{"compound": "ThPtAs", "space_group": "P3m1", "method": "r²SCAN", "visible light transmittance of a 10 nm film [%]": 27, "spectral extent of optical hyperbolicity [eV]": 0.31, "mean interband ε″ (800–2500 nm)": 6.6}
{"compound": "Sr2Cu2Ga", "space_group": "Immm", "method": "r²SCAN", "visible light transmittance of a 10 nm film [%]": 41, "spectral extent of optical hyperbolicity [eV]": 0.00, "mean interband ε″ (800–2500 nm)": 33}
{"compound": "BaMn2O5Y", "space_group": "#123", "method": "r2SCAN+U", "visible light transmittance of a 10 nm film [%]": 95, "spectral extent of optical hyperbolicity [eV]": 1.09, "mean interband ε″ (800–2500 nm)": 0.04}
{"compound": "CsRb2Te2", "space_group": "#63", "method": "r2SCAN+rVV10", "visible light transmittance of a 10 nm film [%]": 92, "spectral extent of optical hyperbolicity [eV]": 1.11, "mean interband ε″ (800–2500 nm)": 0.00}
{"compound": "Ag2MgSr2", "space_group": "#15", "method": "r²SCAN", "visible light transmittance of a 10 nm film [%]": 46, "spectral extent of optical hyperbolicity [eV]": 0.00, "mean interband ε″ (800–2500 nm)": 40}
{"compound": "KP2Sn2", "space_group": "#166", "method": "r2SCAN+rVV10", "visible light transmittance of a 10 nm film [%]": 40, "spectral extent of optical hyperbolicity [eV]": 0.22, "mean interband ε″ (800–2500 nm)": 5.2}
{"compound": "K2Na3Pb", "space_group": "#166", "method": "r²SCAN", "visible light transmittance of a 10 nm film [%]": 47, "spectral extent of optical hyperbolicity [eV]": 0.01, "mean interband ε″ (800–2500 nm)": 19}
{"compound": "HfP5Y4", "space_group": "#139", "method": "r²SCAN", "visible light transmittance of a 10 nm film [%]": 38, "spectral extent of optical hyperbolicity [eV]": 0.00, "mean interband ε″ (800–2500 nm)": 3.4}
{"compound": "AlBaCu2", "space_group": "#194", "method": "r²SCAN", "visible light transmittance of a 10 nm film [%]": 51, "spectral extent of optical hyperbolicity [eV]": 0.00, "mean interband ε″ (800–2500 nm)": 19}
{"compound": "Ca3Ga2Ge2", "space_group": "#71", "method": "r²SCAN", "visible light transmittance of a 10 nm film [%]": 27, "spectral extent of optical hyperbolicity [eV]": 0.63, "mean interband ε″ (800–2500 nm)": 8.7}
{"compound": "Ag3Au2Sr", "space_group": "#191", "method": "r²SCAN", "visible light transmittance of a 10 nm film [%]": 41, "spectral extent of optical hyperbolicity [eV]": 0.00, "mean interband ε″ (800–2500 nm)": 10}
{"compound": "CsNb6S8", "space_group": "#147", "method": "r²SCAN", "visible light transmittance of a 10 nm film [%]": 30, "spectral extent of optical hyperbolicity [eV]": 0.48, "mean interband ε″ (800–2500 nm)": 5.7}